Calculated properties

Calculations on monoclinic PdNi<sub>3</sub>GeSi<sub>3</sub> [Pm] with GGA-PBE yield a minimum first-shell coordination distance d<sub>min</sub> of Si of 2.261 Å and a d<sub>max</sub> from Si to its first coordination shell of 2.670 Å.

Calculations on monoclinic ZrSi<sub>2</sub>O<sub>6</sub> [C2] with GGA-PBE yield a minimum first-shell coordination distance d<sub>min</sub> of Si of 1.629 Å and a d<sub>max</sub> from Si to its first coordination shell of 1.641 Å.

With GGA-PBE, we obtain for monoclinic ordered Ge<sub>0.4</sub>Si<sub>0.6</sub>O<sub>2</sub> [C2] a minimum first-shell coordination distance d<sub>min</sub> of Si of 1.619 Å and a d<sub>max</sub> from Si to its first coordination shell of 1.641 Å.

With GGA-PBEsol, we obtain for monoclinic RuNiSi<sub>2</sub> (ruthenium nickel silicide) [P2<sub>1</sub>] a minimum first-shell coordination distance d<sub>min</sub> of Si of 2.354 Å and a d<sub>max</sub> from Si to its first coordination shell of 2.914 Å.